| Formula | Space group | Case | Functional | Remark | DOS within ~0.4 eV of E_F [states/eV per atom] |
|---|---|---|---|---|---|
| BaCo2Ge2 | I4/mmm | Zn substituting for Co, 10% Zn | r2SCAN+rVV10 | - | 0.597 |
| Ta3Si | P1 | - | DFT (PBEsol) | doubtful: it relaxed to a cell whose proportions differ from the given one's by over 8% | 0.667 |